According to rVV10, C14H12CoN2O10 (space group P-1) (at 2 GPa) (remark: doubtful) has an electron band mass of 1.30 mₑ.